Computed values

According to MACE-MPA-0 (machine-learned potential), Sn2Ru2Mg(100) surface (#127) (11.2 Å thin film) has a surface energy of 1.37 J/m2.